LiF (Fm-3m), in tension along [111], other stresses relaxed by r2SCAN → Li-F bond length (most elongated bond of this type) under a tensile strain of 12.5% 2.069 Å, Li-F bond length (most elongated bond of this type) under a tensile strain of 15% 2.087 Å